bare Cu(111), reaction [C2H5S]* + HfCp(NMe2)3 → NMe2* + [C2H5S]Hf(C5H5)(NMe2)2 (HfCp(NMe2)3 = (cyclopentadienyl)tris(dimethylamido)hafnium) at a full inhibitor layer of ethanethiol (bound by EtSH → C2H5S* + ½ H2; 6.1 per nm²), 1.48 nm² cell by r2SCAN+rVV10 (remark: a surface atom is drawn up, over an unknown barrier; an inhibitor lifts off the surface, over an unknown barrier; an unconfirmed saddle) => Bader charge on the reacting Cu atom in the transition state 0.56 e, Bader charge on the reacting S atom in the transition state -0.60 e, Bader charge on the reacting Hf atom in the transition state 2.31 e, Bader charge on the reacting N atom in the transition state -1.15 e